Crystal & Symmetry & System & Functional & Remark & A$_{iso}$(¹⁹⁵Pt) [MHz] \\
\hline
InGaZnO$_{4}$ (indium gallium zinc oxide) & P2/m & platinum dopant on a gallium site, Ga and Zn ordered in rows, charge 0, spin 1/2, about Cs symmetry, nucleus: Pt with 5 O at 2.02 to 2.18 Å, part of the defect and with the most spin & r2SCAN on HSE06 geometries & transition-metal guests' couplings missed their lab check; much of the isotropic part may be the PAW potential's error; the orbital term is left out, and may be large; in a test radical the isotropic part was over 25% off the all-electron value & 1514 \\
beta-Si$_{3}$N$_{4}$ & - & platinum dopant on a silicon site, charge +1, spin 1/2, about Cs symmetry, nucleus: Pt with 4 N at 1.84 to 2.00 Å, part of the defect and with the most spin & PBEsol on HSE06 geometries & transition-metal guests' couplings missed their lab check; much of the isotropic part may be the PAW potential's error; the orbital term is left out, and may be large & -473 \\
diamond cubic Si & Fd-3m & interstitial oxygen atom paired with platinum at a substitutional site, charge +1, spin 1/2, about Cs symmetry, nucleus: Pt with 4 Si at 2.33 to 2.37 Å, part of the defect and with the most spin & r2SCAN on HSE06 geometries & transition-metal guests' couplings missed their lab check; probably depends on the cell's size; much of the isotropic part may be the PAW potential's error; the orbital term is left out, and may be large; in a test radical the isotropic part was over 25% off the all-electron value & -357 \\